First-principles data

Calculations on C<sub>26</sub>H<sub>24</sub>MnN<sub>6</sub>O<sub>2</sub>S<sub>2</sub> [P-1] with HSE06 yield a calculated minimum direct band gap of 3.42 eV.
Calculations on Cu1 F5 Rh1 [C2/c] with r²SCAN+U+rVV10 yield a site-resolved magnetic moment (Cu) of 0.79 μB.
With r²SCAN+U, we obtain for MnGeF4 [C2/c] an E above hull of 160 meV atom⁻¹ and a density of 4.12 g/cm3.
With r2SCAN, we obtain for Fe3 Mn1 [Fm-3m] a site-resolved magnetic moment (Mn) of 3.46 μB.
Calculations on double perovskite Sr<sub>2</sub>CeIrO<sub>6</sub> with r2SCAN yield a V<sub>zz</sub>(Sr) of -4.00 ×10²¹ V/m², a Sr quadrupolar asymmetry parameter η<sub>Q</sub> of 0.58, a magnitude of e²qQ/h at the Sr site of 29.5 MHz and a highest pure quadrupole resonance frequency of strontium of 4.78 MHz.
Calculations on TiNbZn [P4/nmm] with r2SCAN yield a dip position in the reflection spectrum of 500 nm and a minimum reflectance of the dip of 53 %.
Calculations on Al1 La1 Ni1 [P2<sub>1</sub>/c] with r2SCAN yield a V<sub>zz</sub>(La) of 12.9 ×10²¹ V/m², a La quadrupolar asymmetry parameter η<sub>Q</sub> of 0.22, a magnitude of e²qQ/h at the La site of 64.1 MHz, a highest pure quadrupole resonance frequency of lanthanum of 13.7 MHz, a V<sub>zz</sub>(Ni) of 10.9 ×10²¹ V/m² and a Ni quadrupolar asymmetry parameter η<sub>Q</sub> of 0.13.
Calculations on O8 Ra1 Re2 [P-3m1] with r²SCAN+rVV10 yield a Bader volume averaged over Ra sites of 31.1 Å3, a Bader volume averaged over Re sites of 11.4 Å3 and a Bader volume averaged over O sites of 18.2 Å3.
With r2SCAN, we obtain for Hf1 P6 Y5 [C2/m] an Im ε<sub>inter</sub> at ħω = 3 eV of 10 and an Im ε<sub>inter</sub> at ħω = 5 eV of 8.6.
Calculations on Pt6 Rh2 Ru1 [C2/m] with r2SCAN yield a magnetic moment of 0.00 μ_B/atom.
With r²SCAN+rVV10, we obtain for Cl14 Rb6 Sn3 [P3] a mean atomic volume of 35.8 Å3/atom.
With r2SCAN, we obtain for P3 V4 [Cmcm] a mean atomic volume of 13.2 Å3/atom.
Calculations on Cd1 F8 Tl6 [R-3] with r2SCAN yield a density-of-states mass of conduction electrons of 3.7 m₀, an effective density of states in the conduction band at 300 K of 1.8e+20 cm^-3, an energy separation between the two lowest conduction bands of 0.15 eV, a hole effective mass of 2.0 m₀, a hole DOS effective mass of 7.6 m₀ and a N<sub>v</sub> at 300 K of 5.2e+20 cm^-3.
With r2SCAN, we obtain for Ga1 Hf2 N1 [R3m] a heat of formation of -1.19 eV atom⁻¹.
Calculations on Au1 Pd2 Y6 [Immm] with r2SCAN yield a 4d-projected local density of states at the Fermi level per eV per yttrium atom of 1.04, a 4d-projected local density of states at the Fermi level per eV per palladium atom of 0.11 and a 5d-projected local density of states at the Fermi level per eV per gold atom of 0.12.
Calculations on Ce1 Mo2 O9 Sb1 [C2/c] with r²SCAN+U yield a V<sub>zz</sub>(Sb) of -40.1 ×10²¹ V/m², a Sb quadrupolar asymmetry parameter η<sub>Q</sub> of 0.06, a magnitude of e²qQ/h at the Sb site of 526 MHz and a highest pure quadrupole resonance frequency of antimony of 158 MHz.
With r²SCAN shifted to the HSE06 gap, we obtain for Gd1 K1 O2 [P6<sub>3</sub>/mmc] a n<sub>o</sub>(589 nm) of 1.91 and a refractive index at 589 nm for light polarized along c of 1.81.
With r2SCAN, we obtain for Ag4 Ga4 Zn1 [I4/mmm] a plasma energy ħω_p of 6.45 eV, a root-mean-square Fermi velocity of 9.57 ×10⁵ m/s, a ρ<sub>0</sub> × λ of 12.4 ×10⁻¹⁶ Ω m², a minimum plasma frequency of 5.68 eV, a highest plasma frequency ω<sub>p</sub> in any direction of 7.77 eV and a product of resistivity and electron mean free path along the most favourable axis of 9.44 ×10⁻¹⁶ Ω m².
Calculations on K2 O6 Pt1 Tl2 [C2/m] with r²SCAN shifted to the HSE06 gap yield a calculated absorption onset energy minus bandgap of 0.58 eV, a direct optical absorption onset E<sub>onset</sub> at 10 μm⁻¹ of 3.38 eV, a coefficient of direct absorption for 589 nm light of 0.00 per μm and a η<sub>max</sub> of an ideal 0.5 μm thick solar cell (direct transitions only) of 4.4 %.
With r2SCAN, we obtain for Au1 Pd5 Zn4 [P4/mmm] a heat of formation of -0.52 eV atom⁻¹.
Calculations on B1 Pd1 Pt4 [C2/c] with r2SCAN yield a 4d-projected local density of states at the Fermi level per eV per palladium atom of 0.79, a 5d-projected local density of states at the Fermi level per eV per platinum atom of 0.66 and a 2p-projected local density of states at the Fermi level per eV per boron atom of 0.12.
With r2SCAN, we obtain for As1 Pt1 S1 [P2<sub>1</sub>3] a free-carrier plasma energy without interband screening of 3.15 eV, a lowest plasmon energy of 20.74 eV, a solar absorptivity of the opaque material of 54 %, a luminous transmittance T<sub>lum</sub> for a 10 nm thin film of 41 % and an avg. Im ε<sub>inter</sub> for λ from 800 to 2500 nm of 24.
Calculations on C10H20Cl2N4Pd [P21/c] with HSE06 yield a calculated band gap E<sub>g</sub> of 3.56 eV.
Calculations on Al1 In3 Sb4 [I-42m] with r²SCAN+rVV10 yield a V<sub>zz</sub>(Al) of -0.007 ×10²¹ V/m², an Al quadrupolar asymmetry parameter η<sub>Q</sub> of 0.00, a magnitude of e²qQ/h at the Al site of 0.026 MHz, a highest pure quadrupole resonance frequency of aluminum of 0.008 MHz, a V<sub>zz</sub>(Sb) of -4.20 ×10²¹ V/m² and a Sb quadrupolar asymmetry parameter η<sub>Q</sub> of 0.36.
With r2SCAN, we obtain for half-Heusler ZrRuSb (remark: metallic, and in good metals electrons carry most of the heat) an electron thermal conductivity k<sub>e</sub> at 300 K (WF law) of 12 W m-1 K-1, a Pugh's ductility index (B/G) of 2.99, a longitudinal speed of sound of 5.08 km/s, a shear wave velocity of 2.44 km/s, a v<sub>m</sub> of 2.75 km/s, a Debye temperature of 296 K and a minimum lattice thermal conductivity κ<sub>min</sub> of 0.73 W m-1 K-1.
Calculations on Eu1 O16 Pd2 S4 [C2/m] with r2SCAN yield a n(S 3p) per atom summed over filled states of 1.2, a normalized first moment of the occupied S 3p projected density of states about E<sub>F</sub> of -6.91 eV, a n(O 2p) per atom summed over filled states of 4.8 and a normalized first moment of the occupied O 2p projected density of states about E<sub>F</sub> of -3.71 eV.
Calculations on Ag13 Al2 [P-1] with r2SCAN yield a density of electronic states at ε<sub>F</sub> of 0.26 per eV per atom.
Calculations on Au1 Ga2 Mg8 [Immm] with r2SCAN yield a real part of the relative permittivity at 633 nm of -18 and a dielectric loss factor ε″ at 633 nm wavelength of 38.
With r2SCAN, we obtain for Ag1 Au4 Sc1 [C2/m] an Im ε<sub>inter</sub> at ħω = 0.5 eV of 55, an Im ε<sub>inter</sub> at ħω = 0.75 eV of 41, an Im ε<sub>inter</sub> at ħω = 1 eV of 26, an Im ε<sub>inter</sub> at ħω = 1.25 eV of 27, an Im ε<sub>inter</sub> at ħω = 1.5 eV of 18 and an Im ε<sub>inter</sub> at ħω = 2 eV of 12.
With r2SCAN, we obtain for neptunium hexaboride (NpB<sub>6</sub>) [Pm-3m] an Im ε<sub>inter</sub> at ħω = 0.5 eV of 11, an Im ε<sub>inter</sub> at ħω = 0.75 eV of 24, an Im ε<sub>inter</sub> at ħω = 1 eV of 29, an Im ε<sub>inter</sub> at ħω = 1.25 eV of 30, an Im ε<sub>inter</sub> at ħω = 1.5 eV of 17 and an Im ε<sub>inter</sub> at ħω = 2 eV of 13.
Calculations on (C3H6O)(Br2) [C2/c] with r²SCAN+rVV10 yield a n(Br 4p) per atom summed over filled states of 5.0 and a normalized first moment of the occupied Br 4p projected density of states about the VBM of -1.71 eV.
With r²SCAN+rVV10, we obtain for Se1 Si2 Te3 Y6 [C2/m] a real part of the relative permittivity at 633 nm of 5.1 and a dielectric loss factor ε″ at 633 nm wavelength of 9.6.